According to r²SCAN, substitutional Y on the Si site in low quartz (silicon(IV) oxide) (μ_tot(q = +1) = 2 μB, μ_tot(q = 0) = 1 μB) (remark: it has rearranged away from the named sites; the same atoms are lower as another defect; such energies were too low in their lab check) has a vertical transition energy for radiative electron capture, initial charge state +1 of 5.16 eV and a vertical photoionization energy for hole emission from charge state +1 of 1.44 eV.
According to r2SCAN+rVV10, an O atom (bonded to H and C; donating an H bond to O) of intact adsorbed acetylacetone (enol) on bare Cu(111) surface (1.14 nm⁻² coverage) has an internuclear distance of the oxygen-hydrogen bond of 1.02 Å, an internuclear distance of the oxygen-carbon bond of 1.32 Å, a H···O distance of the donated hydrogen bond of 1.57 Å and a vertical distance above the highest heavy atom of the adsorbate-free surface of 2.7 Å.
At the r²SCAN level, an In atom (bonded to 6 O; 3.84 Å from the defect) at an O vacancy (charge 0; the missing O was bonded to 3 In; nearest metals In at 1.3 Å, In at 1.9 Å, In at 2.5 Å, In at 3.6 Å and In at 3.6 Å) in amorphous mixed oxide of indium, gallium and zinc in the atomic proportions 10:1:1 (remark: not checked against measurements; a learned potential made the glass; includes a lasting rearrangement of the glass; with the core hole its sign may differ) shows an In 1s XPS binding energy shift (initial-state approximation) referenced to the mean of all In sites in the defect-free film of 0.28 eV and an initial-state In 1s core-level binding energy shift relative to the same atom in the defect-free structure of 0.16 eV.
According to r2SCAN+rVV10, SiMeCl3 adsorbed on bare cubic TaN(100), distorted (molecular adsorption, coverage 0.65 nm⁻²) (remark: the thin slab distorts; the surface is metastable, as it has a lower form; at best metastable, as a reacted form is lower in r2SCAN+rVV10) has an adsorption-induced deformation energy of the surface of 0.57 eV, an adsorbate strain energy (distortion/interaction analysis) of 3.07 eV, an interaction energy between the distorted adsorbate and distorted surface of -6.43 eV and an adsorption energy contribution from nonlocal vdW correlation of -0.61 eV.
At the RPBE//r2SCAN+rVV10 level, the reaction H* + H* → H2(g) (recombinative desorption) with one atom from each of two neighbouring top atoms that aren't dimerised (GeH-H and GeH-H) on hydrogen-passivated germanium (001) 2×1 surface at −3.0% strain parallel to the surface (in-plane supercell area 2.41 nm²) (remark: not checked against measurements) shows a reaction energy to the separated products of -0.34 eV, a surface reaction energy excluding product desorption of -0.36 eV and a desorption energy of the volatile product of 0.02 eV.
According to HSE06 on r2SCAN+rVV10 geometries, the polar Pca2₁ phase of ZrO₂ with 6.25 cat.% Sc and compensating vacancies on 1.56% of O sites (in-plane lattice fixed to the polar phase's (111) plane at -2% biaxial strain, most stable orientation of this phase, one Zr₃₀Sc₂O₆₃ special quasirandom structure) (remark: not checked against measurements) has an energy of the highest filled state with respect to the polar Pca2_1 film's, with the anions as the alignment reference of 0.00 eV and a CBM relative to the polar Pca21 film's CBM, anion-aligned of 0.01 eV.
At the ωB97M-V//r2SCAN+rVV10 level, the reaction C4H10O3P* + H2O → BuPO3H2 + OH* at a full inhibitor layer of butylphosphonic acid (bound by BuPO3H2 + OH* → PC4H10O3* + H2O; 5.4 per nm²) on amorphous Al₂O₃ with 7.2×10¹⁴ OH/cm² (in-plane cell area 1.11 nm²) (remark: r2SCAN+rVV10 missed its lab check on layers' densities and losses; one patch of a glass that a learned potential made; other bonds change too; the reference surface relaxed to a lower form; the slab has a lower form) shows a ΔEr for non-interacting reactants going to non-interacting products of 1.54 eV.
At the DLPNO-CCSD(T)/CBS//B3LYP-D4 plus ωB97M-V/SMD solvation with no outer waters and a literature proton hydration energy level, the conversion of [NbOCl(OH)₃(H₂O)]⁻ to [NbOCl₂(OH)₂(H₂O)]⁻ in water that consumes one Cl⁻ and one H⁺ and releases one H₂O (remark: not checked against measurements, and ωB97M-V/SMD's mean absolute error on binding constants is 8.1 log units) shows a decimal logarithm of the equilibrium constant K at 25 °C of 10.6.